First-principles data

- one strontium atom on an unsupported, defect-free monolayer of 1H-MoSe2, where it lands: r2SCAN+rVV10 (remark: the spin state depends on the k-mesh) Hirshfeld magnetic moment of Sr 0.60 Bohr magnetons, total magnetic moment 2 Bohr magnetons
- one Sr atom on a free-standing graphene membrane with a N-substituted one-ring nanopore (6 C atoms missing, 6 rim atoms replaced by N), where it lands: r2SCAN+rVV10 (remark: the spin state depends on the k-mesh) Hirshfeld magnetic moment of Sr 0.00 Bohr magnetons, total magnetic moment 0.01 Bohr magnetons
- one Sr atom on free-standing pristine monolayer InSe, where it lands: r2SCAN+rVV10 (remark: the spin state depends on the k-mesh) Hirshfeld magnetic moment of Sr 0.00 Bohr magnetons, total magnetic moment 0 Bohr magnetons